Computed values

| formula | system | theory | remark | standard Gibbs free energy change at 25 °C [kJ/mol] |
|---|---|---|---|---|
| aqueous conversion of [Hg(NO3)2(H2O)4] (distorted octahedral, singlet, ligand bound by 2 O) to [Hg(NO3)2(H2O)3] (octahedral, singlet, ligand bound by 3 O) | balanced by liquid water; ligand, in any protonation state: nitrate | ωB97M-V/SMD//B3LYP-D4 with no outer waters | not checked against measurements | -7.3 |
| the aqueous conversion of [Sn(C2H4NO2)(OH)(H2O)] (seesaw, singlet, ligand bound by 1 amine N and 1 carboxyl O) to [Sn(C2H4NO2)(OH)] (trigonal pyramidal, singlet, ligand bound by 1 amine N and 1 carboxyl O) | balanced by liquid water; ligand, in any protonation state: glycinate | ωB97M-V/SMD//B3LYP-D4 with 12 explicit outer waters and a learned potential's vibrations | not checked against measurements; unsure by about 10 kJ/mol | 12.0 |
| aqueous conversion of [Mn(CH2N5)2(H2O)4] (octahedral, sextet, ligand bound by 2 ring N) to [Mn(CH2N5)2(H2O)3] (trigonal bipyramidal, sextet, ligand bound by 2 ring N) | balanced by liquid water; ligand, in any protonation state: 5-aminotetrazolate | PBE0-D3(BJ)/SMD//B3LYP-D4 with no outer waters | not checked against measurements | 13.1 |
| aqueous conversion of [VO(C4H4O6)(H2O)3] (octahedral, doublet, ligand bound by 1 alcohol O and 1 carboxyl O, protonated at alcohol O and carboxyl O) to [VO(C4H4O6)(H2O)2] (trigonal bipyramidal, doublet, ligand bound by 1 alcohol O and 1 carboxyl O, protonated at alcohol O and carboxyl O) | balanced by liquid water; ligand, in any protonation state: L-tartrate | ωB97M-V/SMD//B3LYP-D4 with 12 explicit outer waters and a learned potential's vibrations | not checked against measurements; unsure by about 10 kJ/mol | 10.0 |
| aqueous conversion of [Ti(C3H2O4)(H2O)4]⁺ (octahedral, doublet, ligand bound by 2 carboxyl O) to [Ti(C3H3O4)(OH)(H2O)4]⁺ (octahedral, doublet, ligand bound by 1 carboxyl O, protonated at carboxyl O) | balanced by liquid water; ligand, in any protonation state: malonate | LC-ωPBE-D3(BJ)/SMD//B3LYP-D4 with no outer waters | not checked against measurements | 19.2 |
| aqueous conversion of [Sr(C10H12N2O8)(H2O)3]²⁻ (tricapped trigonal prismatic, singlet, ligand bound by 2 amine N and 4 carboxyl O) to [Sr(C10H12N2O8)(H2O)2]²⁻ (dodecahedral, singlet, ligand bound by 2 amine N and 4 carboxyl O) | balanced by liquid water; ligand, in any protonation state: ethylenediaminetetraacetate | ωB97M-V/SMD//B3LYP-D4 with no outer waters | not checked against measurements | -16.5 |
| aqueous conversion of [Ca(C6H5O2)(H2O)5]⁺ (pentagonal bipyramidal, singlet, ligand bound by 1 phenolic O and 1 phenolic OH, protonated at coordinated phenolic O) to [Ca(C6H5O2)(H2O)4]⁺ (octahedral, singlet, ligand bound by 1 phenolic O and 1 phenolic OH, protonated at coordinated phenolic O) | balanced by liquid water; ligand, in any protonation state: catecholate | PBE0-D3(BJ)/SMD//B3LYP-D4 with no outer waters | not checked against measurements | 4.3 |
| aqueous conversion of [In(C3H7NO2)(OH)(H2O)4]²⁺ (octahedral, singlet, ligand bound by 1 carboxyl O, protonated at amine N) to [In(C3H7NO2)(OH)(H2O)5]²⁺ (pentagonal bipyramidal, singlet, ligand bound by 1 carboxyl O, protonated at amine N) | balanced by liquid water; ligand, in any protonation state: L-alaninate | ωB97M-V/SMD//B3LYP-D4 with 12 explicit outer waters and a learned potential's vibrations | not checked against measurements; unsure by about 10 kJ/mol; a structure keeps a stray imaginary mode | 21.0 |
| aqueous conversion of [Co(C4H5O6)(H2O)4]²⁺ (octahedral, singlet, ligand bound by 1 alcohol OH and 1 carboxyl O, protonated at alcohol O, carboxyl O and coordinated alcohol O) to [Co(C4H5O6)(H2O)5]²⁺ (octahedral, singlet, ligand bound by 1 carboxyl O, protonated at alcohol O ×2 and carboxyl O) | balanced by liquid water; ligand, in any protonation state: L-tartrate | LC-ωPBE-D3(BJ)/SMD//B3LYP-D4 with no outer waters | not checked against measurements | 21.8 |
| aqueous conversion of [La(C6H6O7)(H2O)7]⁺ (capped square antiprismatic, singlet, ligand bound by 2 carboxyl O, protonated at alcohol O and carboxyl O) to [La(C6H6O7)(H2O)6]⁺ (dodecahedral, singlet, ligand bound by 2 carboxyl O, protonated at alcohol O and carboxyl O) | balanced by liquid water; ligand, in any protonation state: citrate | ωB97M-V/SMD//B3LYP-D4 with no outer waters | not checked against measurements | -13.7 |
| aqueous conversion of [TiF3(OH)(H2O)2]⁻ (octahedral, doublet) to [TiF3(OH)(H2O)]⁻ (trigonal bipyramidal, doublet) | balanced by liquid water | ωB97M-V/SMD//B3LYP-D4 with no outer waters | not checked against measurements | 7.5 |
| the aqueous conversion of [Mg(C4H5O6)(H2O)5]⁺ (octahedral, singlet, ligand bound by 1 carboxyl O, protonated at alcohol O ×2 and carboxyl O) to [Mg(C4H5O6)(H2O)4]⁺ (octahedral, singlet, ligand bound by 1 alcohol OH and 1 carboxyl O, protonated at alcohol O, carboxyl O and coordinated alcohol O) | balanced by liquid water; ligand, in any protonation state: L-tartrate | LC-ωPBE-D3(BJ)/SMD//B3LYP-D4 with no outer waters | not checked against measurements | -5.3 |